compound & space group & case & method & relaxation volume Ω_rel of an interstitial boron atom [Å^3] & change in total magnetic moment of the cell on adding one B atom [μB] \\
\hline
ordered In0.75Ga0.25Bi & P-43m & point defect B_i & r2SCAN+rVV10 & -146.6 & 0.00 \\
barium calcium oxide (Ba2CaO3) & P-3m1 & point defect B_i & r²SCAN & 10.8 & 0.00 \\